crystal  system  functional  remark  Zn 1s binding energy shift in the initial-state approximation, relative to the Zn mean in the pristine film [eV]  initial-state zinc 1s core-electron binding energy minus that of the same atom without the defect [eV]
InGaZnO4 with an amorphous structure  Zn atom (with a share of the trapped electrons; neighbours O at 1.92 and 1.95 Å; nearest metal Ga at 2.40 Å; 4.44 Å from the defect) at an O vacancy holding one H (charge -1; as H on metal; the missing O was bonded to 2 Ga and 2 Zn; nearest metals Zn at 2.0 Å, Ga at 2.0 Å, Zn at 2.0 Å, Ga at 2.4 Å and Zn at 3.3 Å)  r²SCAN  not checked against measurements; a learned potential made the glass; metals trap two of the electrons, and in HSE06 such forms are almost never as stable as charge +1; without the cell's charged background, about 0.2 eV higher per unit of positive charge; with the core hole its sign may differ  1.07  0.27